Crystal, Space group, Theory, Result
BNI, Cmc2_1, HSE, calculated band gap 1.35 eV
CrO(OH), R3m, r2SCAN+U, net moment 0.00 μB/atom
Li4Au2BiSb, Amm2, r²SCAN, volume 20.7 Å³/atom
MgSnAsP, I212121, r²SCAN, density 3.93 g/cm³; energy above competing phases 3 meV/atom; cohesive energy 3.22 eV/atom